monoclinic HfO2 [P21/c], vanadium (V, which isn't a vacancy) on Hf's site, charge 0, spin 1/2, about C1 symmetry, nucleus: Hf with 7 O at 2.03 to 2.26 Å, 3.19 Å from the atom with the most spin by DD-PBE0 on HSE06 geometries -> spin-up minus spin-down electron count in the atom's Voronoi cell 0.001 electrons